## [Ce(C₅H₈NO₂)(H₂O)₇]2+ in water, tricapped trigonal prismatic, doublet, ligand bound by 1 amine N and 1 carboxyl O; ligand, in any protonation state: L-prolinate
B3LYP-D4/C-PCM with 12 explicit outer waters results
average distance from cerium to the coordinated carboxyl oxygen: 2.454 Å
mean cerium–amine nitrogen bond length: 2.683 Å
average Ce–OH₂ bond length: 2.632 Å
H-bond count with outer waters (solute as donor): 13
number of hydrogen bonds donated to the solute by outer-shell water molecules: 6